According to HSE06 on r²SCAN geometries, a Ga atom (bonded to 4 O; 3.81 Å from the defect) at an O vacancy (charge 0; the missing O was bonded to 2 In and 1 Ga; nearest metals Ga at 1.5 Å, In at 1.8 Å, In at 2.4 Å, Zn at 3.2 Å and Zn at 3.2 Å) in amorphous InGaZnO<sub>4</sub> cooled from the melt at 3 K/ps (remark: such values missed their lab check; a learned potential made the glass) has a ⁷¹Ga quadrupole coupling constant (C_Q) of 23.7 MHz.
According to LAK on r²SCAN geometries, a Ga atom (with a share of the trapped electrons; neighbours O at 1.88, 1.90 and 1.98 Å; nearest metal Ga at 2.57 Å; 1.41 Å from the defect) at an O vacancy (charge 0; the missing O was bonded to 3 Ga; nearest metals Ga at 1.4 Å, Ga at 1.7 Å, Ga at 1.9 Å, Zn at 3.5 Å and Zn at 3.5 Å) in amorphous In-Ga-Zn oxide (In:Ga:Zn = 1:3:2) (remark: such values missed their lab check; a learned potential made the glass) has a ⁷¹Ga quadrupole coupling constant (C_Q) of 23.6 MHz and an asymmetry parameter η of the electric field gradient tensor of 0.51.
According to DFT-r2SCAN, a Ga atom (bonded to 5 O at 1.87 to 2.06 Å) in amorphous Ga<sub>2</sub>O<sub>3</sub> (a-Ga<sub>2</sub>O<sub>3</sub>) (quenched, defect-free, sample ID 1) (remark: such values missed their lab check; a learned potential made the glass) has a ⁷¹Ga quadrupole coupling constant (C_Q) of -11.0 MHz and an asymmetry parameter η of the electric field gradient tensor of 0.83.